compound; space group; case; method; remark; surface energy [J/m2]; lab value
MoWGeSi3(010) surface; Amm2; 4.6 Å thick film; r2SCAN; -; 2.15; -
PtNiSn2; Pnnm; (010) surface, 3.5 Å film; SevenNet-l3i5 (machine-learned potential); -; 0.73; -
wurtzite gallium arsenide(11-20) surface; -; 12.0 Å thick film; PBE; doubtful: it includes the strain energy of another functional's geometry; 0.48; GaAs (zinc-blende, F-43m): surface energy = 0.86 J/m² ((110) face)
GaP; R-3m; (0001) surface, 12.9 Å film; PBE; -; 1.39; GaP (zinc-blende, F-43m): surface energy = 1.9 J/m² ((110) face)
Ti2ZrN3(010) surface; Immm; 6.6 Å thick film; LDA; doubtful: it includes the strain energy of another functional's geometry; 1.76; -
Ru2YSi2(100) surface; I4/mmm; 4.1 Å thick film; r2SCAN; doubtful: it includes the strain energy of another functional's geometry; 2.37; -
PtTiSiGe(100) surface; Pmn21; 5.5 Å thick film; PET-OMAD-S (machine-learned potential); -; 1.61; -
Al2Ru4NbTi(10-10) surface; R-3m; 3.7 Å thick film; r2SCAN; doubtful: it includes the strain energy of another functional's geometry; 2.93; -
barium disulfide (BaS2); C2/c; (010) face, 9.6 Å thick film; PBE; -; 0.54; -
GeSiN2O; P21; (001) surface, 9.6 Å film; PBEsol; -; 1.59; -
wurtzite zinc telluride(11-20) surface; P63mc; 10.7 Å thick film; PBEsol; -; 0.30; ZnTe (F-43m): surface energy = 0.56 J/m² ((110) face, fracture energy, fracture experiments)
TaLi2SbO6(11-20) surface; R-3; 10.4 Å thick film; PW91; doubtful: it includes the strain energy of another functional's geometry; 1.23; -